r2SCAN molecular dynamics predicts that the recoil ejection of HfF3 from the surface of reconstructed clean m-HfO2(001) surface, subsequently with O exchanged for 2 F (2.8 per nm²) (kick along the outward normal to the group HfF3 as a whole with ligands that it shared with its neighbours, which has 4 Hf-O and 3 F-Hf bonds to the surface and whose Hf lies 1.60 Å below the highest atom, 1.06 nm² cell at 0 K, one trajectory after a recoil of 30.52 eV) has a rise of the HfF3 (at 227.13 fs) of 6.52 Å and a rise of the HfF3 (at 260.18 fs) of 7.02 Å.